Computed values

With rev-vdW-DF2//r2SCAN+rVV10, we obtain for the reaction Mo(CO)6 → Mo(CO)5* + CO at a full inhibitor layer of hexafluoroacetylacetone (enol) (bound by Hhfac + NH2* → C5HO2F6* + NH3; 1.7 per nm²) on amorphous Si3N4 with 4.3 NH2 and 4.3 NH per nm² (1.16 nm² cell) (remark: not checked against measurements; its edge-sharing tetrahedra may be unusually reactive; one patch of a glass that a learned potential made; the slab has a lower form) a transition-state energy relative to the separated reactants of 1.85 eV, a ΔE‡ (from the adsorbed state) of 2.21 eV, a shift of the transition-state energy by the inhibitor, inhibited less uninhibited surface, each at its best site of 1.18 eV, a final-state energy with products adsorbed, relative to reactants at infinite separation of 1.72 eV and a ΔEr for non-interacting reactants going to non-interacting products of 1.34 eV.
With r2SCAN+rVV10, we obtain for the reaction Ru(tmm)(CO)3 → Ru(tmm)(CO)2* + CO* (Ru(tmm)(CO)3 = tricarbonyl(trimethylenemethane)ruthenium) at a full inhibitor layer of butanal (bound by butanal → C4H7O* + ½ H2; 3.8 per nm²), less one molecule per cell, on clean ruthenium (0001) surface (1.57 nm² cell) (remark: not checked against measurements; the inhibitors move aside, over an unknown barrier; the top may be a constrained point on the way into the layer) a transition-state energy relative to the separated reactants of -0.03 eV and a shift of the transition-state energy by the inhibitor, inhibited less uninhibited surface, each at its best site of 3.91 eV.
With optB88-vdW//r2SCAN+rVV10, we obtain for the reaction Mo(NMe2)4 → Mo(NMe2)3* + NMe2* (Mo(NMe2)4 = tetrakis(dimethylamido)molybdenum) at a full inhibitor layer of (dimethylamino)trimethylsilane (bound by SiMe3(NMe2) → SiC5H14N* + ½ H2; 2.0 per nm²) on bare Mo(110) (1.54 nm² cell) (remark: not checked against measurements; a structure isn't fully relaxed; the inhibitors move aside, over an unknown barrier; the top may be a constrained point on the way into the layer) a transition-state energy relative to the separated reactants of 2.87 eV and a shift of the transition-state energy by the inhibitor, inhibited less uninhibited surface, each at its best site of 6.70 eV.
Calculations on the reaction O-H* + Ru(EtCp)2 → O-Ru(EtCp)* + EtCpH (Ru(EtCp)2 = bis(ethylcyclopentadienyl)ruthenium) at a full inhibitor layer of (dimethylamino)trimethylsilane (bound by SiMe3(NMe2) + H* → SiC3H9* + C2H7N; 2.8 per nm²), less one molecule per cell, on amorphous SiO2 with 4.1 OH per nm² (1.45 nm² cell) with HSE06-D3(BJ)//r2SCAN+rVV10 (remark: not checked against measurements; one patch of a glass that a learned potential made; the slab has a lower form) yield a transition-state energy relative to the separated reactants of 2.00 eV, a ΔE‡ (from the adsorbed state) of 2.84 eV, a final-state energy with products adsorbed, relative to reactants at infinite separation of 0.99 eV and a ΔEr for non-interacting reactants going to non-interacting products of 2.12 eV.
Calculations on the reaction HfCl4 → HfCl3* + Cl* at a full inhibitor layer of diethyl sulfide (bound by Et2S → C4H9S* + ½ H2; 2.7 per nm²), less one molecule per cell, on bare Cu(111) (1.48 nm² cell) with rev-vdW-DF2//r2SCAN+rVV10 (remark: not checked against measurements; the inhibitors move aside, over an unknown barrier) yield a transition-state energy relative to the separated reactants of -0.88 eV, a ΔE‡ (from the adsorbed state) of 0.22 eV, a shift of the transition-state energy by the inhibitor, inhibited less uninhibited surface, each at its best site of -0.24 eV and a final-state energy with products adsorbed, relative to reactants at infinite separation of -0.96 eV.
With rev-vdW-DF2//r2SCAN+rVV10, we obtain for the reaction HfCp(NMe2)3 → Hf(C5H5)(NMe2)2* + NMe2* (HfCp(NMe2)3 = (cyclopentadienyl)tris(dimethylamido)hafnium) at a full inhibitor layer of 1-hexyne (bound by BuCCH → C6H9* + ½ H2; 5.4 per nm²) on bare W(110) (1.48 nm² cell) (remark: not checked against measurements; from a constrained structure, not a true saddle) a transition-state energy relative to the separated reactants of 9.56 eV, a ΔE‡ (from the adsorbed state) of 10.09 eV and a shift of the transition-state energy by the inhibitor, inhibited less uninhibited surface, each at its best site of 11.94 eV.
With r2SCAN+rVV10, we obtain for the reaction O-[C3H9Si]* + HfCp2Cl2 → O-Hf(C5H5)2Cl* + [C3H9Si]Cl (HfCp2Cl2 = dichlorobis(cyclopentadienyl)hafnium) at a full inhibitor layer of (dimethylamino)trimethylsilane (bound by SiMe3(NMe2) + H* → SiC3H9* + C2H7N; 2.5 per nm²), less one molecule per cell, on amorphous HfO2 surface with an OH density of 6.7 nm⁻² (1.19 nm² cell) (remark: not checked against measurements; one patch of a glass that a learned potential made) a transition-state energy relative to the separated reactants of 1.82 eV, a ΔE‡ (from the adsorbed state) of 2.88 eV, a final-state energy with products adsorbed, relative to reactants at infinite separation of -0.67 eV and a ΔEr for non-interacting reactants going to non-interacting products of -0.01 eV.
Calculations on the reaction Si-O + H2O → Si-OH + H-O of one molecule with one Si-O bond in fluorine-doped silicate glass (SiOF) with 7 at% F (Si36F8O68 supercell) (at one 1.62 Å bond picked as typical, with the attacked Si bonded to 4 O, and the leaving O to 2 Si at an angle of 135° to the bond) with r2SCAN+rVV10 (remark: barely checked against measurements; the glass is a bond-switching model; probably about 0.2 eV too low, to judge by coupled cluster on molecules) yield an energy of the transition state with respect to the separated reactants (free molecule and glass) of 1.25 eV and an activation energy relative to the molecule's lowest-energy state next to the bond of 1.73 eV.
With r2SCAN+rVV10, we obtain for the reaction O-H* + Hf(NMe2)4 → O-Hf(NMe2)3* + HNMe2 (Hf(NMe2)4 = tetrakis(dimethylamido)hafnium) at a full inhibitor layer of ethanol (bound by EtOH + OH* → C2H5O* + H2O; 5.4 per nm²), less one molecule per cell, on amorphous Al2O3 with 7.2 OH per nm² (1.11 nm² cell) (remark: not checked against measurements; from a constrained structure, not a true saddle; one patch of a glass that a learned potential made; the slab has a lower form) a transition-state energy relative to the separated reactants of 0.59 eV and a ΔE‡ (from the adsorbed state) of 1.46 eV.
Calculations on the reaction Mo(NtBu)2(NMe2)2 → Mo(NtBu)2(NMe2)* + NMe2* (Mo(NtBu)2(NMe2)2 = bis(tert-butylimido)bis(dimethylamido)molybdenum) at a full inhibitor layer of bis(dimethylamino)dimethylsilane (bound by SiMe2(NMe2)2 → SiC4H12N* + C2H6N*; 1.1 per nm²) on bare TiN(100) (1.78 nm² cell) with r2SCAN+rVV10 (remark: not checked against measurements) yield a transition-state energy relative to the separated reactants of 0.56 eV, a ΔE‡ (from the adsorbed state) of 1.46 eV and a shift of the transition-state energy by the inhibitor, inhibited less uninhibited surface, each at its best site of 3.58 eV.
Calculations on the reaction Si-O + HF → Si-F + H-O of one molecule with one Si-O bond in organosilicate glass (SiCOH) with 25% of the bridging O atoms replaced by CH2 (Si32C16O48H32 supercell) (at one 1.62 Å bond picked as typical, with the attacked Si bonded to 4 O, and the leaving O to 2 Si at an angle of 144° to the bond) with r2SCAN on r2SCAN+rVV10 geometries (remark: barely checked against measurements; the glass is a bond-switching model; probably about 0.2 eV too low, to judge by coupled cluster on molecules) yield an energy of the transition state with respect to the separated reactants (free molecule and glass) of 1.08 eV and an activation energy relative to the molecule's lowest-energy state next to the bond of 1.48 eV.
Calculations on the reaction Si-O + HCl → Si-Cl + H-O of one molecule with one Si-O bond in glassy Si2N2O (at one 1.63 Å bond picked for a low transition state and for a low product, with the attacked Si bonded to 3 O and 1 N, and the leaving O to 2 Si at an angle of 120° to the bond) with r2SCAN on r2SCAN+rVV10 geometries (remark: barely checked against measurements; a learned potential made the glass; probably about 0.2 eV too low, to judge by coupled cluster on molecules; the attacked bond doesn't fully break) yield an energy of the transition state with respect to the separated reactants (free molecule and glass) of 0.71 eV and an activation energy relative to the molecule's lowest-energy state next to the bond of 0.39 eV.